1. Mn₈N (space group I4/mmm, #139), (101) surface, terminated by N over 3 Mn and, on the other side, terminated by 3 Mn over Mn: DFT-r2SCAN surface energy γ̄ (mean of top and bottom surfaces) 1.45 J m⁻², mean tensile surface stress τ (in-plane average) -0.2 N/m
2. PbAgPr (space group P6₃mc, #186), (0001) surface, terminated by Ag over Pb and, on the other side, terminated by Pr over Pb: DFT-r2SCAN surface energy γ̄ (mean of top and bottom surfaces) 1.17 J m⁻², mean tensile surface stress τ (in-plane average) 0.2 N/m
3. CuPt-ordered InSb₀.₅As₀.₅ (space group R3m, #160), (0001) surface, terminated by Sb over In and, on the other side, terminated by In over As: r²SCAN+rVV10 surface energy γ̄ (mean of top and bottom surfaces) 0.97 J m⁻², mean tensile surface stress τ (in-plane average) 0.6 N/m
4. AgPtGaO4 (space group Imma), (101) surface, ending in Ga over Ag and, on the other side, ending in Ag over 3 O: DFT-r2SCAN surface energy γ̄ (mean of top and bottom surfaces) 1.37 J m⁻², mean tensile surface stress τ (in-plane average) 0.6 N/m
5. CdCe (space group P4/mmm, #123), (001) surface, terminated by Cd over Ce and, on the other side, terminated by Ce over Cd: DFT-r2SCAN surface energy γ̄ (mean of top and bottom surfaces) 0.96 J m⁻², mean tensile surface stress τ (in-plane average) 0.8 N/m
6. Mg₂BaSe₃ (space group Immm, #71), (001) surface, terminated by Mg over Se and, on the other side, terminated by BaSe over Mg: r²SCAN+rVV10 surface energy γ̄ (mean of top and bottom surfaces) 0.60 J m⁻², mean tensile surface stress τ (in-plane average) 1.0 N/m
7. Pd₇Se₂ (space group P2₁/c, #14), (100) surface, terminated by Pd over Pd and, on the other side, terminated by Pd over Se: DFT-r2SCAN surface energy γ̄ (mean of top and bottom surfaces) 1.02 J m⁻², mean tensile surface stress τ (in-plane average) 1.3 N/m
8. LaCuSb2 (space group P4/nmm), (001) surface, ending in 2 Sb over La and, on the other side, ending in La over Sb: r²SCAN+rVV10 surface energy γ̄ (mean of top and bottom surfaces) 1.23 J m⁻², mean tensile surface stress τ (in-plane average) -0.6 N/m
9. Zr₅C₄N (space group R3̄m, #166), (101̄1) surface, terminated by N over Zr and, on the other side, terminated by Zr over C, Zr, C, Zr, C, Zr and C: DFT-r2SCAN surface energy γ̄ (mean of top and bottom surfaces) 3.53 J m⁻², mean tensile surface stress τ (in-plane average) -0.7 N/m
10. ordered Ba₀.₀₆₂₅Sr₀.₉₃₇₅ (space group P4/mmm, #123), (100) surface, terminated by 8 Sr over BaSr₇ and, on the other side, terminated by BaSr₇ over 8 Sr: DFT-r2SCAN surface energy γ̄ (mean of top and bottom surfaces) 0.36 J m⁻², mean tensile surface stress τ (in-plane average) 0.2 N/m
11. Ag3VSe3S (space group R3m), (10-11) surface, ending in half a plane of Ag over Se and, on the other side, ending in half a plane of Ag over 2 Se: r²SCAN+rVV10 surface energy γ̄ (mean of top and bottom surfaces) 0.41 J m⁻², offset of the empty surface band minimum below the bulk CBM 0.34 eV, mean tensile surface stress τ (in-plane average) 0.2 N/m
12. Zn₅Ca (space group P6/mmm, #191), (101̄1) surface, terminated by a half-occupied layer of Zn over Zn and Zn and, on the other side, terminated by a half-occupied layer of Zn over CaZn₂: DFT-r2SCAN surface energy γ̄ (mean of top and bottom surfaces) 1.14 J m⁻², mean tensile surface stress τ (in-plane average) 1.0 N/m
13. SnGa₄Sb₂Se (space group I4̄2m, #121), (101) surface, terminated by a half-occupied layer of Se over Ga: r²SCAN+rVV10 surface energy γ̄ (mean of top and bottom surfaces) 0.74 J m⁻², mean tensile surface stress τ (in-plane average) 0.1 N/m
14. Al₂ZnSe₃S (space group P1, #1), (001) surface, terminated by a half-occupied layer of Al over Se and, on the other side, terminated by a half-occupied layer of Al over 2 Se: DFT-r2SCAN surface energy γ̄ (mean of top and bottom surfaces) 0.80 J m⁻², energy of occupied surface states above the valence band maximum 1.45 eV, offset of the empty surface band minimum below the bulk CBM 0.45 eV, mean tensile surface stress τ (in-plane average) -0.1 N/m
15. Fe2AuAl3 (space group P4/mmm), (001) surface, ending in Al over Fe and, on the other side, ending in Au over Al: DFT-r2SCAN surface energy γ̄ (mean of top and bottom surfaces) 1.17 J m⁻², mean tensile surface stress τ (in-plane average) 2.4 N/m
16. AgPt₂Ba₂ (space group Immm, #71), (101) surface, terminated by Ag over Ba and, on the other side, terminated by Ba over 2 Pt: DFT-r2SCAN surface energy γ̄ (mean of top and bottom surfaces) 0.69 J m⁻², mean tensile surface stress τ (in-plane average) 1.6 N/m
17. Ru₂Ge₃ (space group P4̄c2, #116), (100) surface, terminated by a half-occupied layer of Ge over Ge and 2 Ru: DFT-r2SCAN surface energy γ̄ (mean of top and bottom surfaces) 2.07 J m⁻², mean tensile surface stress τ (in-plane average) 2.0 N/m
18. NbTiN₂ (space group P4/mmm, #123), (001) surface, terminated by TiN over NbN and, on the other side, terminated by NbN over TiN: DFT-r2SCAN surface energy γ̄ (mean of top and bottom surfaces) 1.44 J m⁻², mean tensile surface stress τ (in-plane average) 5.3 N/m
19. ordered AgInTe₀.₅Se₁.₅ (space group C2, #5), (110) surface, terminated by Te over In and, on the other side, terminated by Ag over Se: r²SCAN+rVV10 surface energy γ̄ (mean of top and bottom surfaces) 0.44 J m⁻², mean tensile surface stress τ (in-plane average) 0.3 N/m
20. CuRh₄Sc₃ (space group R3̄m, #166), (0001) surface, terminated by a half-occupied layer of Rh over Sc: DFT-r2SCAN surface energy γ̄ (mean of top and bottom surfaces) 2.05 J m⁻², mean tensile surface stress τ (in-plane average) 2.7 N/m
21. ordered CuGa₀.₅Al₁.₅ (space group P4̄m2, #115), (101) surface, terminated by GaAl over 2 Cu and, on the other side, terminated by 2 Al over 2 Cu: DFT-r2SCAN surface energy γ̄ (mean of top and bottom surfaces) 1.33 J m⁻², mean tensile surface stress τ (in-plane average) 0.3 N/m
22. Bi4Sb3Te (space group Pm), (001) surface, ending in SbTe over Bi and, on the other side, ending in Bi over Bi and 2 Sb: r²SCAN+rVV10 surface energy γ̄ (mean of top and bottom surfaces) 0.46 J m⁻², mean tensile surface stress τ (in-plane average) 0.8 N/m
23. IrCoHfSc (space group F4̄3m, #216), (100) surface, terminated by ScHf over CoIr and, on the other side, terminated by CoIr over ScHf: DFT-r2SCAN surface energy γ̄ (mean of top and bottom surfaces) 2.56 J m⁻², mean tensile surface stress τ (in-plane average) 1.5 N/m
24. Cr₄InMgSe₈ (space group F4̄3m, #216), (110) surface, terminated by 2 Se over Cr and, on the other side, terminated by MgInCr₂Se₄ over 2 Se: DFT-r2SCAN surface energy γ̄ (mean of top and bottom surfaces) 0.69 J m⁻², mean tensile surface stress τ (in-plane average) 0.3 N/m
25. GaCoFe (space group I4mm, #107), (001) surface, terminated by a half-occupied layer of Ga over Fe and, on the other side, terminated by a half-occupied layer of Ga over Co: DFT-r2SCAN surface energy γ̄ (mean of top and bottom surfaces) 1.82 J m⁻², mean tensile surface stress τ (in-plane average) 1.9 N/m
26. Cr3Ge (space group Pm-3n), (110) surface, ending in half a plane of Cr over Cr and Cr and, on the other side, ending in half a plane of Cr over Ge: DFT-r2SCAN surface energy γ̄ (mean of top and bottom surfaces) 1.77 J m⁻², mean tensile surface stress τ (in-plane average) -1.4 N/m
27. La2Sn2O7 (space group Fd-3m), (110) surface, ending in 2 O over LaSn and, on the other side, ending in LaSnO3 over 2 O: DFT-r2SCAN surface energy γ̄ (mean of top and bottom surfaces) 1.48 J m⁻², mean tensile surface stress τ (in-plane average) 1.1 N/m
28. tetragonal RuNb, (100) surface, terminated by Nb over Ru and, on the other side, terminated by Ru over Nb: DFT-r2SCAN surface energy γ̄ (mean of top and bottom surfaces) 2.60 J m⁻², mean tensile surface stress τ (in-plane average) 1.9 N/m
29. Mg2CdSe3 (space group Cc), (101) surface, ending in Mg2CdSe3 over Mg2CdSe3: r²SCAN+rVV10 surface energy γ̄ (mean of top and bottom surfaces) 0.58 J m⁻², mean tensile surface stress τ (in-plane average) 0.2 N/m
30. Al₇BN₈ (space group Cm, #8), (001) surface, terminated by N over Al₂N and, on the other side, terminated by AlBN₂ over Al₂N₂: DFT-r2SCAN surface energy γ̄ (mean of top and bottom surfaces) 1.98 J m⁻², energy of occupied surface states above the valence band maximum 0.22 eV, offset of the empty surface band minimum below the bulk CBM 0.92 eV, mean tensile surface stress τ (in-plane average) -1.5 N/m
31. B20 FeGe (space group P2₁3, #198), (111) surface, terminated by Fe over Ge and, on the other side, terminated by Ge over 3 Fe: DFT-r2SCAN surface energy γ̄ (mean of top and bottom surfaces) 1.27 J m⁻², mean tensile surface stress τ (in-plane average) 1.2 N/m
32. Mo3NiB3 (space group Cmcm), (001) surface, ending in Ni over MoB and, on the other side, ending in MoB over MoB and MoB: DFT-r2SCAN surface energy γ̄ (mean of top and bottom surfaces) 3.44 J m⁻², mean tensile surface stress τ (in-plane average) 3.3 N/m